Simulation summary

Q: What does r2SCAN give for an O atom (neighbours Zn at 1.94 Å (which has 3 O), Zn at 1.98 Å (4 O), Zn at 1.98 Å (4 O), In at 2.16 Å (5 O); 3.17 Å from the defect) at an O vacancy (charge +2; the missing O was bonded to 1 In and 2 Zn; nearest metals In at 2.2 Å, Zn at 2.7 Å, Zn at 2.8 Å, Zn at 2.8 Å and Zn at 3.0 Å) in amorphous In-Ga-Zn oxide (In:Ga:Zn = 5:1:6) (remark: not checked against measurements; a learned potential made the glass; includes a lasting rearrangement of the glass; without the cell's charged background, about 0.2 eV higher per unit of positive charge; with the core hole its sign may differ)?
A: The initial-state O 1s binding-energy shift (relative to its element's mean in the defect-free film) is 0.51 eV and the initial-state O 1s binding-energy shift (relative to the same atom without the defect) is 0.39 eV.

Task: estimate the r2SCAN result for an O atom (neighbours Ga at 1.85 Å (which has 4 O), Ga at 1.91 Å (4 O), Zn at 2.11 Å (4 O); 1.55 Å from the defect) at an O vacancy (charge +2; the missing O was bonded to 2 Ga and 2 Zn; nearest metals Ga at 1.8 Å, Ga at 2.0 Å, Zn at 2.1 Å, Zn at 2.6 Å and Zn at 3.4 Å) in amorphous Ga-Zn oxide (Ga:Zn = 1:1) (remark: not checked against measurements; a learned potential made the glass; without the cell's charged background, about 0.2 eV higher per unit of positive charge; with the core hole its sign may differ).
Answer: initial-state O 1s binding-energy shift (relative to its element's mean in the defect-free film) 0.63 eV and initial-state O 1s binding-energy shift (relative to the same atom without the defect) 0.92 eV

Task: estimate the r2SCAN result for an O atom (bonded to 3 Ga; 2.91 Å from the defect) at interstitial H (charge -1; as H on metal; nearest metals Ga at 1.5 Å, Ga at 2.5 Å, Ga at 2.8 Å, Ga at 2.9 Å and Ga at 2.9 Å) in amorphous GaZnO_x (Ga/Zn = 5/1) (remark: not checked against measurements; a learned potential made the glass; usually not the lowest form at this charge; includes a lasting rearrangement of the glass; without the cell's charged background, about 0.2 eV higher per unit of positive charge; with the core hole its sign may differ).
Answer: initial-state O 1s binding-energy shift (relative to its element's mean in the defect-free film) 0.07 eV and initial-state O 1s binding-energy shift (relative to the same atom without the defect) -0.06 eV

Task: estimate the r2SCAN result for an O atom (of a hydroxyl; neighbours Zn at 1.97 Å (which has 5 O), Zn at 2.16 Å (4 O), In at 2.22 Å (6 O); H at 0.984 Å; 0.98 Å from the defect) at interstitial H (charge +1; as a hydroxyl; nearest metals Zn at 2.4 Å, In at 2.5 Å, Zn at 2.5 Å, Ga at 2.6 Å and Zn at 2.7 Å) in amorphous mixed oxide of indium, gallium and zinc in the atomic proportions 3:2:1 (remark: not checked against measurements; a learned potential made the glass; without the cell's charged background, about 0.2 eV higher per unit of positive charge; with the core hole its sign may differ).
Answer: initial-state O 1s binding-energy shift (relative to its element's mean in the defect-free film) 1.02 eV and initial-state O 1s binding-energy shift (relative to the same atom without the defect) 1.33 eV

Q: What does r2SCAN give for an O atom (bonded to 3 In; 3.06 Å from the defect) at an O vacancy holding one H (charge +1; as H on metal; the missing O was bonded to 4 In; nearest metals In at 2.3 Å, In at 2.4 Å, In at 2.5 Å, In at 2.6 Å and In at 3.5 Å) in amorphous-phase In2O3 (remark: not checked against measurements; a learned potential made the glass; without the cell's charged background, about 0.2 eV higher per unit of positive charge; with the core hole its sign may differ)?
A: The initial-state O 1s binding-energy shift (relative to its element's mean in the defect-free film) is -0.28 eV and the initial-state O 1s binding-energy shift (relative to the same atom without the defect) is -0.06 eV.

Task: estimate the r2SCAN result for an O atom (bonded to 2 In and 2 Zn; 3.98 Å from the defect) at an O vacancy holding one H (charge -1; as H on metal; the missing O was bonded to 1 In, 2 Ga and 1 Zn; nearest metals In at 1.6 Å, Ga at 2.0 Å, Ga at 2.1 Å, Zn at 2.7 Å and Ga at 3.5 Å) in amorphous mixed oxide of indium, gallium and zinc in the atomic proportions 2:3:1 (remark: not checked against measurements; a learned potential made the glass; it may ionize in a larger cell; metals trap two of the electrons, and in HSE06 such forms are almost never as stable as charge +1; without the cell's charged background, about 0.2 eV higher per unit of positive charge; with the core hole its sign may differ).
Answer: initial-state O 1s binding-energy shift (relative to its element's mean in the defect-free film) 0.03 eV and initial-state O 1s binding-energy shift (relative to the same atom without the defect) 0.10 eV

Task: estimate the r2SCAN result for an O atom (bonded to 1 In and 2 Ga; 2.47 Å from the defect) at an O vacancy (charge +2; the missing O was bonded to 1 In and 2 Ga; nearest metals In at 2.3 Å, Ga at 2.5 Å, Ga at 2.9 Å, Ga at 3.1 Å and Ga at 3.3 Å) in amorphous In-Ga oxide (In:Ga = 1:5) (remark: not checked against measurements; a learned potential made the glass; includes a lasting rearrangement of the glass; without the cell's charged background, about 0.2 eV higher per unit of positive charge; with the core hole its sign may differ).
Answer: initial-state O 1s binding-energy shift (relative to its element's mean in the defect-free film) 0.71 eV and initial-state O 1s binding-energy shift (relative to the same atom without the defect) 0.72 eV

Task: estimate the r2SCAN result for an O atom (bonded to 3 Ga; 2.48 Å from the defect) at an O vacancy (charge +2; the missing O was bonded to 3 Ga; nearest metals Ga at 1.9 Å, Ga at 2.4 Å, Ga at 2.7 Å, Ga at 3.0 Å and Ga at 3.2 Å) in amorphous-phase Ga2O3 (remark: not checked against measurements; a learned potential made the glass; without the cell's charged background, about 0.2 eV higher per unit of positive charge; with the core hole its sign may differ).
Answer: initial-state O 1s binding-energy shift (relative to its element's mean in the defect-free film) 0.91 eV and initial-state O 1s binding-energy shift (relative to the same atom without the defect) 0.42 eV

Task: estimate the r2SCAN result for an O atom (bonded to 1 In and 2 Ga; 2.66 Å from the defect) at an O vacancy holding one H (charge +1; as H on metal; the missing O was bonded to 2 In and 2 Ga; nearest metals Ga at 1.6 Å, In at 2.2 Å, In at 2.3 Å, Ga at 2.6 Å and Ga at 3.6 Å) in amorphous InGaO_x (In/Ga = 1/1) (remark: not checked against measurements; a learned potential made the glass; without the cell's charged background, about 0.2 eV higher per unit of positive charge; with the core hole its sign may differ).
Answer: initial-state O 1s binding-energy shift (relative to its element's mean in the defect-free film) 0.02 eV and initial-state O 1s binding-energy shift (relative to the same atom without the defect) -0.09 eV

Task: estimate the r2SCAN result for an O atom (bonded to 4 Zn; 3.54 Å from the defect) at an O vacancy (charge +2; the missing O was bonded to 3 Zn; nearest metals Zn at 2.1 Å, Zn at 2.2 Å, Zn at 2.8 Å, Zn at 2.8 Å and Zn at 3.2 Å) in amorphous InZnO_x (In/Zn = 1/2) (remark: not checked against measurements; a learned potential made the glass; without the cell's charged background, about 0.2 eV higher per unit of positive charge; with the core hole its sign may differ).
Answer: initial-state O 1s binding-energy shift (relative to its element's mean in the defect-free film) -0.35 eV and initial-state O 1s binding-energy shift (relative to the same atom without the defect) -0.25 eV

Task: estimate the r2SCAN result for an O atom (bonded to 1 In, 1 Ga and 1 Zn; 3.86 Å from the defect) at an O vacancy (charge +2; the missing O was bonded to 2 Ga and 1 Zn; nearest metals Ga at 1.9 Å, Zn at 2.1 Å, Ga at 2.6 Å, Ga at 3.4 Å and Ga at 3.4 Å) in amorphous In-Ga-Zn oxide (In:Ga:Zn = 1:4:1) (remark: not checked against measurements; a learned potential made the glass; includes a lasting rearrangement of the glass; without the cell's charged background, about 0.2 eV higher per unit of positive charge; with the core hole its sign may differ).
Answer: initial-state O 1s binding-energy shift (relative to its element's mean in the defect-free film) -0.23 eV and initial-state O 1s binding-energy shift (relative to the same atom without the defect) 0.04 eV

Task: estimate the r2SCAN result for an O atom (neighbours Ga at 1.86 Å (which has 5 O), Zn at 1.96 Å (4 O), Zn at 2.00 Å (3 O); 3.05 Å from the defect) at interstitial H (charge -1; as H on metal; nearest metals Zn at 1.7 Å, Zn at 1.8 Å, Zn at 2.7 Å, Zn at 3.0 Å and Zn at 3.3 Å) in amorphous GaZnO_x (Ga/Zn = 1/2) (remark: not checked against measurements; a learned potential made the glass; usually not the lowest form at this charge; includes a lasting rearrangement of the glass; without the cell's charged background, about 0.2 eV higher per unit of positive charge; with the core hole its sign may differ).
Answer: initial-state O 1s binding-energy shift (relative to its element's mean in the defect-free film) -0.39 eV and initial-state O 1s binding-energy shift (relative to the same atom without the defect) -0.26 eV

Task: estimate the r2SCAN result for an O atom (bonded to 2 In and 1 Ga; 3.76 Å from the defect) at an O vacancy with one H 2.7 Å away (charge -1; as H on metal; the missing O was bonded to 1 In, 1 Ga and 1 Zn; the metals nearest to the vacant site are Zn at 1.8 Å, In at 1.8 Å, In at 2.8 Å, In at 2.9 Å and Ga at 3.1 Å) in amorphous mixed oxide of indium, gallium and zinc in the atomic proportions 4:2:3 (remark: not checked against measurements; a learned potential made the glass; metals trap two of the electrons, and in HSE06 such forms are almost never as stable as charge +1; without the cell's charged background, about 0.2 eV higher per unit of positive charge; with the core hole its sign may differ).
Answer: initial-state O 1s binding-energy shift (relative to its element's mean in the defect-free film) -0.19 eV and initial-state O 1s binding-energy shift (relative to the same atom without the defect) -0.07 eV

Task: estimate the r2SCAN result for an O atom (bonded to 3 Ga; 3.66 Å from the defect) at an O vacancy holding one H (charge -1; as H on metal; the missing O was bonded to 1 In, 1 Ga and 1 Zn; nearest metals Ga at 1.6 Å, Zn at 1.7 Å, In at 2.5 Å, Zn at 3.2 Å and Ga at 3.2 Å) in amorphous mixed oxide of indium, gallium and zinc in the atomic proportions 1:2:1 (remark: not checked against measurements; a learned potential made the glass; metals trap two of the electrons, and in HSE06 such forms are almost never as stable as charge +1; without the cell's charged background, about 0.2 eV higher per unit of positive charge; with the core hole its sign may differ).
Answer: initial-state O 1s binding-energy shift (relative to its element's mean in the defect-free film) 0.33 eV and initial-state O 1s binding-energy shift (relative to the same atom without the defect) -0.14 eV

Task: estimate the r2SCAN result for an O atom (bonded to 2 In and 2 Zn; 3.09 Å from the defect) at interstitial H (charge -1; as H on metal; nearest metals Zn at 1.6 Å, Zn at 1.7 Å, In at 2.9 Å, In at 2.9 Å and Zn at 3.0 Å) in amorphous mixed oxide of indium, gallium and zinc in the atomic proportions 1:1:4 (remark: not checked against measurements; a learned potential made the glass; usually not the lowest form at this charge; without the cell's charged background, about 0.2 eV higher per unit of positive charge; with the core hole its sign may differ).
Answer: initial-state O 1s binding-energy shift (relative to its element's mean in the defect-free film) 0.11 eV and initial-state O 1s binding-energy shift (relative to the same atom without the defect) 0.12 eV

Task: estimate the r2SCAN result for an O atom (bonded to 1 Ga and 3 Zn; 3.23 Å from the defect) at an O vacancy holding two H (charge 0; as two H on metals; the missing O was bonded to 1 Ga and 3 Zn; nearest metals Ga at 1.6 Å, Zn at 2.1 Å, Zn at 2.2 Å, Zn at 3.0 Å and Zn at 3.5 Å) in amorphous GaZnO_x (Ga/Zn = 1/5) (remark: not checked against measurements; a learned potential made the glass; includes a lasting rearrangement of the glass; with the core hole its sign may differ).
Answer: initial-state O 1s binding-energy shift (relative to its element's mean in the defect-free film) 0.46 eV and initial-state O 1s binding-energy shift (relative to the same atom without the defect) -0.03 eV